First-principles data

Q: What does HSE06 on r²SCAN geometries give for an O atom (bonded to 4 In; to 3 In without the defect; 2.19 Å from the defect) at interstitial H (charge -1; as a hydroxyl; nearest metals In at 2.4 Å, In at 2.6 Å, In at 2.6 Å, In at 2.9 Å and In at 2.9 Å) in In$_2$O$_3$ (amorphous) (remark: such values missed their lab check; a learned potential made the glass; it may ionize in a larger cell; metals trap two of the electrons, and in HSE06 such forms are almost never as stable as charge +1; includes a lasting rearrangement of the glass)?
A: The ¹⁷O NMR quadrupolar coupling parameter C_Q is -3.33 MHz.

Q: What does r²SCAN+rVV10 give for the reaction Hf-O + HBr → Hf-Br + H-O of one molecule with one Hf-O bond in amorphous phase of HfAl$_2$O$_5$ (at one 2.04 Å bond picked for a low transition state and for a low product, with the attacked Hf bonded to 7 O, and the leaving O to 3 Hf at angles of 99° and 111° to the bond, in the product) (remark: a learned potential made the glass; other bonds change too; the molecule falls apart with no barrier)?
A: The distance between the attacked Hf and the leaving O is 3.86 Å, the distance between the attacked Hf and the Br of the molecule is 2.78 Å, the distance between the Br of the molecule and the transferred H is 2.00 Å and the distance d(O–H) between the leaving and transferred atoms is 0.99 Å.

Task: estimate the rev-vdW-DF2 result for Ni(CH$_2$CHCH$_2$)$_2$* → Ni(CH$_2$CHCH$_2$)* + CH$_2$CHCH$_2$* on the (111) face of NiSi, Ni/Si-terminated, with 2.6 N(CH$_3$)$_2$ nm⁻² preadsorbed (supercell area of 1.16 nm²) (remark: this method missed its lab check on clean surfaces' barriers; the layer rearranges into a higher form than its reference, and a lower one may exist; no saddle was found on the path; it binds differently on the clean surface).
Answer: ΔE$_{max}$ of the proposed path (covered − clean surface, gas-phase reference) 1.36 eV

Task: estimate the HSE06 result for a substitutional silver impurity at the arsenic site in monoclinic As$_2$Te$_3$ (4i Wyckoff site, 6 Te neighbours, mean distance 2.87 Å) (remark: this charge state isn't settled).
Answer: Ag–Te nearest-neighbour bond length for charge +1 2.66 Å, Ag off-site displacement, q = +1 0.11 Å, Ag–Te nearest-neighbour bond length for charge -2 2.79 Å and Ag off-site displacement, q = -2 0.18 Å

Task: estimate the DD-PBE0 on HSE06 geometries result for C on Al's site next to Mg on Al's site in alpha-Al2O3 [R-3c] (charge -1, spin 1/2, about C1 symmetry, nucleus: Al with 6 O at 1.76 to 2.08 Å, 2.9 Å from the atom with the most spin).
Answer: e²qQ/h of ²⁷Al -7.78 MHz and net unpaired spin inside the atomic Voronoi polyhedron 0.005 electrons

Task: estimate the HSE06 on r²SCAN+rVV10 geometries result for held-flat layered hexagonal Al$_{0.75}$Sc$_{0.25}$N with O on the anion sublattice (6.25% of sites) and compensating vacancies on the cation sublattice (2.08% of sites) (on a wurtzite-phase (0001) template at -2% epitaxial strain, single quasirandom Al$_{35}$Sc$_{12}$N$_{45}$O$_3$ supercell) (remark: not checked against measurements).
Answer: top of the valence band relative to that in the wurtzite film after aligning at the anion sites 1.14 eV and conduction band minimum relative to that of the wurtzite film, aligned at the anions -0.40 eV

Q: What does harmonic transition-state theory on optB88-vdW//rev-vdW-DF2 give for the reaction Al(CH3)3* → Al(CH3)2* + CH3* on Rh(211) precovered with 1.7 acac per nm² (1.78 nm² cell, acac: acetylacetonate) (remark: the same calculation in rev-vdW-DF2 missed its lab check on clean surfaces' barriers; an adsorbed state may be short-lived; it may split as it lands; only an estimate, as no saddle converged; may be too fast, as any rise to the separated fragments isn't counted)?
A: The log10 k$_{fwd}$ (s⁻¹) at 200 °C is 10.1, the log10 k$_{fwd}$ (s⁻¹) at 300 °C is 10.6 and the log10 k$_{fwd}$ (s⁻¹) at 400 °C is 11.0.

Q: What does r²SCAN+rVV10 give for a surface Ru atom (bonded to 3 H and 9 Ru, and to Si of the adsorbate; 0.1 Å above the adsorbate-free surface's top heavy atom) beside intact adsorbed SiH3(NMe2) on Ru(0001) surface with a monolayer of hydrogen adsorbed at fcc hollow sites (adsorption density 0.99 nm⁻²)?
A: The d$_{min}$(Ru–H) is 1.86 Å, the longest Ru-H bond distance is 1.93 Å, the minimum bond distance r$_{min}$(Ru–Ru) is 2.67 Å, the maximum bond distance r$_{max}$(Ru–Ru) is 2.75 Å and the interatomic distance of the Ru-Si bond (substrate to adsorbate) is 2.86 Å.

Q: What does PBEsol on r²SCAN geometries give for Cu-site Sn in amorphous Cu$_{50}$Zr$_{50}$ (site average) (remark: not checked against measurements; a learned potential made the glass; only 1 site gave a value; sites were chosen for an easy hop of the host's atom)?
A: The attractive interaction energy with a neighbouring Cu vacancy (negative if repulsive) is 0.56 eV.

Task: estimate the DD-PBE0 on HSE06 geometries result for a substitutional mercury impurity at the zirconium site in baddeleyite (ZrO$_2$) (charge -1, spin 1/2, about C1 symmetry, nucleus: O with 3 Zr at 2.05 to 2.16 Å, 2.68 Å from the atom with the most spin) (remark: this charge is never the stable one).
Answer: ¹⁷O A$_{iso}$ -3.48 MHz, axial component of the ¹⁷O hyperfine tensor, (A∥ − A$_{iso}$)/2 -4.28 MHz, ¹⁷O quadrupolar coupling constant C$_Q$ -0.47 MHz and net unpaired spin inside the atomic Voronoi polyhedron 0.025 electrons

Task: estimate the RPBE ΔSCF on r²SCAN+rVV10 geometries result for a C atom (bonded to 3 H and N; one of 4 alike) of intact adsorbed SiMe2(NMe2)2 on Pt(111) (clean surface) (adsorption density 0.94 nm⁻²) (remark: not checked against measurements).
Answer: vacuum-referenced C 1s binding-energy shift (work function of the adsorbate-free surface added) vs. gas-phase SiMe2(NMe2)2 (C bonded to 3 H and N) -0.06 eV

Q: What does r2SCAN give for wurtzite CdS (P63mc) with Cl on 2.78% of the S sites (5.5×10²⁰ cm⁻³) (periodic array of neutral dopants, at the undoped r2SCAN+rVV10 lattice, no spin-orbit coupling) (remark: not checked against measurements)?
A: The doping-induced valence band edge shift (aligned at the host cores) is -0.030 eV, the unfolded spectral weight of the valence band maximum is 94 %, the Cl character of the VBM is 0.2 %, the E$_C$(doped) − E$_C$(undoped) with the host cores aligned is -0.064 eV, the spectral weight P$_{Km}$(k) of the conduction band edge state is 99 % and the Cl character of the CBM is 0.9 %.

Q: What does HISS give for an O vacancy near the interface of SiO2 on the polar faces of 4H-SiC (model 3) (0.8 Å into the amorphous SiO2 from interface 1, the Si face, (0001), of 4H-SiC against SiO2, at a site bonded to 2 Si) (remark: one site in one model; the same calculation in HSE06 missed its lab check)?
A: The effective correlation energy U for defect charge q = +1 is -1.77 eV.

Task: estimate the RPBE on r²SCAN geometries result for an interstitial germanium atom in Mo$_2$C [#60] (remark: not checked against measurements).
Answer: Ge defect formation energy (reference: elemental bulk Ge) 4.88 eV

Task: estimate the optB88-vdW//rev-vdW-DF2 result for the reaction Al(MeCp)I* → AlI* + (MeCp)* on Al-terminated D023-ZrAl3(110) (remark: the same calculation in rev-vdW-DF2 missed its lab check).
Answer: forward activation barrier from the adsorbed reactant 0.43 eV

Q: What does r2SCAN give for a Ga atom (bonded to 4 O at 1.82 to 1.88 Å) (the 3rd highest in coupling of 4 such) in a-Ga-Zn-O (cation ratio Ga:Zn = 2:1) (sample 3, generated by quenching, no defect introduced) (remark: such values missed their lab check; a learned potential made the glass)?
A: The ⁷¹Ga quadrupolar coupling constant C_Q is -13.1 MHz and the EFG asymmetry parameter η is 0.65.

Q: What does HSE06 ΔSCF on r²SCAN geometries give for the complex formed by a substitutional carbon impurity at the phosphorus site and phosphorus on the indium site in InP (charge -1, atom: In with 1 C at 2.32 Å and 3 P at 2.58 to 2.59 Å, 2.3 Å from the defect) (remark: such values missed their lab check, which had only other elements; one k-point can split like atoms by about 0.3 eV)?
A: The In 3d core-level shift relative to the perfect crystal is -0.12 eV.

Task: estimate the PBEsol on HSE06 geometries result for the complex formed by a substitutional boron impurity at the magnesium site and a substitutional gallium impurity at the magnesium site in MgO (charge +1, spin 1/2, about Cs symmetry, nucleus: O with 1 Ga at 1.96 Å and 4 Mg at 1.99 to 2.12 Å, 2.76 Å from the atom with the most spin, mean of 2 alike) (remark: this charge is never the stable one).
Answer: ¹⁷O A$_{iso}$ -57.4 MHz, axial component of the ¹⁷O hyperfine tensor, (A∥ − A$_{iso}$)/2 -4.15 MHz, ¹⁷O quadrupolar coupling constant C$_Q$ -3.57 MHz and net unpaired spin inside the atomic Voronoi polyhedron 0.041 electrons

Q: What does RPBE//rev-vdW-DF2 give for the SiH$_2$Cl$_2$* → SiH$_2$Cl* + Cl* step on CsCl-type RuSi(110) with Ru/Si termination and 16.5 Ru atoms nm⁻² of precoverage (supercell area of 0.97 nm²) (remark: the program warned about an electronic state; an adsorbed state may be short-lived; it may split as it lands; the surface itself rearranges; a lower path, on which other bonds change too, may exist; the path may rise further; only an estimate, as no saddle converged; the reactant is unbound in this method, so this means little; the top lies below the separated reactants or products)?
A: The forward activation barrier from the adsorbed reactant is -0.12 eV.

Q: What does RPBE on r²SCAN+rVV10 geometries give for a shorted capacitor of polar (Pca21) Hf0.5Zr0.5O2 (001) between W(110) electrodes (8 cation planes thick, ordered alloy, bcc W strained to fit the film, abrupt single-domain model, polarization counted from cubic fluorite, with Ti in place of the metal of the electrode's first plane at its top interface, at the top electrode) (remark: the same calculation in r2SCAN+rVV10 missed its lab check; a band edge is near the Fermi level in r2SCAN+rVV10, so carriers may spill into the film; electrons in the film probably pin an interface's barrier; includes any change in the interface's bonding)?
A: The electron barrier change ΔΦ$_n$ upon polarization switching (away from the electrode minus toward it) is 0.76 eV.

Q: What does DD-PBE0 on HSE06 geometries give for nitrogen on the boron site in h-BN [#194] (charge +1, S = 1/2, close to D$_{3h}$ site symmetry, experimental lattice parameters)?
A: The total boron spin population is 0.09 electrons and the total nitrogen spin population is 0.91 electrons.

Task: estimate the RPBE on r²SCAN geometries result for Ir in solid solution in MoSi$_2$ [#139] (chemical-potential range limited by precipitation of the pure elements or by vacancies forming spontaneously, without other compounds as competing phases) (remark: the same calculation in r2SCAN missed its lab check; may not be converged with the cell's size; this route is in doubt).
Answer: equilibrium activation energy Q for diffusion via Mo vacancies in the Mo-rich limit, measured from its lowest-energy site 8.99 eV, activation energy for Si-vacancy-mediated diffusion at equilibrium under Mo-rich conditions, referenced to the most stable site 2.50 eV, activation energy for Mo-vacancy-mediated diffusion at equilibrium under Si-rich conditions, referenced to the most stable site 7.61 eV and equilibrium activation energy Q for diffusion via Si vacancies in the Si-rich limit, measured from its lowest-energy site 5.26 eV

Task: estimate the PBE0-D3(BJ)/SMD//B3LYP-D4 with no outer waters result for the aqueous conversion of [Ba(HO2)(OH)(H2O)6] (distorted square antiprismatic, singlet, ligand bound by 1 OH, protonated at coordinated O) to [Ba(HO2)(OH)(H2O)5] (dodecahedral, singlet, ligand bound by 1 O and 1 OH, protonated at coordinated O) (balanced by liquid water; ligand, in any protonation state: peroxide) (remark: not checked against measurements).
Answer: standard free energy change ΔG° at 25 °C -7.5 kJ/mol

Q: What does r²SCAN+rVV10//rev-vdW-DF2 give for CH3CHCH2 adsorbed on Al/Rh-terminated RhAl(110) precovered with 5.9 Al(CH3) per nm² (1.01 nm² cell) (remark: the same calculation in rev-vdW-DF2 missed its lab check on clean surfaces)?
A: The E$_{ads}$ (negative if bound) is -0.22 eV.

Q: What does HSE06 on r²SCAN+rVV10 geometries give for a Pbcn Hf$_{0.5}$Zr$_{0.5}$O$_2$ (100) slab in vacuum (6 cation layers) (cations ordered in alternating Hf and Zr planes, 1 HF added to each face of the 30 Å² surface cell, Miller indices for a 4.9 × 5.7 × 5.2 Å cell) (remark: not checked against measurements; sensitive to the arrangement of H)?
A: The vacuum-level difference ΔE$_{vac}$ between the two sides (absolute value) is 0.01 eV.

Q: What does HSE06 on r²SCAN geometries give for an In atom (with a share of the trapped electrons; neighbours O at 2.08, 2.13, 2.27 and 2.44 Å; nearest metal In at 2.90 Å; 1.73 Å from the defect) at an O vacancy (charge 0; the missing O was bonded to 3 In; nearest metals In at 1.7 Å, In at 2.1 Å, In at 2.5 Å, In at 3.1 Å and In at 3.1 Å) in a-InGaZnO (In:Ga:Zn = 4:1:1) (remark: such values missed their lab check, which had only other elements; a learned potential made the glass; it may ionize in a larger cell)?
A: The C_Q (e²qQ/h) of ¹¹⁵In is 233 MHz and the EFG asymmetry parameter η is 0.29.

Q: What does LAK on r²SCAN geometries give for a Ga atom (neighbours O at 1.83, 1.89 and 1.89 Å; nearest metal Zn at 2.73 Å; 1.82 Å from the defect) with the most spin in its sphere at an O vacancy holding one H (charge 0; as H on metal; the missing O was bonded to 2 Ga and 1 Zn; nearest metals Ga at 1.8 Å, Ga at 1.8 Å, Zn at 1.9 Å, Zn at 3.3 Å and Zn at 3.4 Å) in a-Ga-Zn-O (cation ratio Ga:Zn = 1:5) (remark: a learned potential made the glass; it may ionize in a larger cell; this form is never the stable one in HSE06)?
A: The atomic s spin population ρ$_s$ in the PAW sphere is 0.158 electrons, the p-orbital spin population in the atom's PAW sphere is 0.131 electrons and the atomic d spin population ρ$_d$ within the PAW radius is -0.003 electrons.

Q: What does PBEsol give for the band of the bend of CH bonded to two C (mixed with the C-C stretch of CH bonded to two C; the highest in wavenumber of 9 such; one mode per cell) at the reacting site after the step N-H* + SiPh(OMe)3 → N-SiPh(OMe)2* + MeOH on β-Si3N4(0001) with 6.0 NH2 and 6.0 NH per nm² (1.5 nm² cell) (remark: not checked against measurements; the product may have lower forms; rough, from few k-points)?
A: The infrared intensity per cell, sum of the two in-plane polarizations is 0.6 km/mol.

Task: estimate the r²SCAN+rVV10 result for one triplet O2 molecule in amorphous phase of GeO$_2$ (at one cell's bottleneck, in a ring of 11 Ge and 11 O atoms, centred 1.84 Å from the nearest atom of the undisturbed glass, closest contact O to O 2.43 Å, at the transition state) (remark: a learned potential made the glass; the search can miss sites where the gas takes an electron or reacts; the barrier is only a lower bound for its path).
Answer: largest harmonic wavenumber of the guest species with the host immobilized 1590 1/cm, harmonic wavenumber ν̃ of the 2nd highest guest mode in a rigid glass matrix 280 1/cm, 3rd highest harmonic normal-mode frequency of the gas species with the glass network fixed 200 1/cm, 4th highest harmonic frequency of the guest (host atoms fixed) 150 1/cm and 5th highest harmonic frequency of the guest (host atoms fixed) 110 1/cm

Q: What does r²SCAN on r²SCAN+rVV10 geometries give for a surface Hf atom (bonded to 4 F and 4 O; 2.2 Å below the adsorbate-free surface's top heavy atom) beside intact adsorbed EtCOOH on fluorinated monoclinic HfO2(-111), with 18.3 F per nm² (coverage 0.76 per nm²) (remark: the surface is metastable, as it has a lower form; a bond of the surface opens)?
A: The Q$_{Bader}$ of Hf (ground state) is 2.73 e and the Bader charge on Hf in the core-hole state, including the charge of the hole is 2.92 e.

Task: estimate the G0W0@ωB97X-D3(BJ)//ωB97X-D3(BJ) result for gaseous Co(CO)2(NO)(thf) (name: dicarbonyl(nitrosyl)(tetrahydrofuran)cobalt) (remark: not checked against measurements; spin-contaminated).
Answer: E$_B$ of occupied level 7 (numbered from the HOMO, degenerate levels grouped) 11.2 eV, E$_B$ of occupied level 8 (numbered from the HOMO, degenerate levels grouped) 11.2 eV, E$_B$ of occupied level 9 (numbered from the HOMO, degenerate levels grouped) 12.7 eV, E$_B$ of occupied level 10 (numbered from the HOMO, degenerate levels grouped) 12.9 eV, E$_B$ of occupied level 11 (numbered from the HOMO, degenerate levels grouped) 13.3 eV and E$_B$ of occupied level 12 (numbered from the HOMO, degenerate levels grouped) 13.4 eV

Task: estimate the RPBE result for Cl diffusion along the Σ5 (210)[001] symmetric tilt grain boundary in bcc Mo (remark: the same calculation in r2SCAN missed its lab check; may depend on the cell's width).
Answer: energy of the Cl–vacancy pair on the Mo lattice sites above the Cl ground-state configuration there 0.66 eV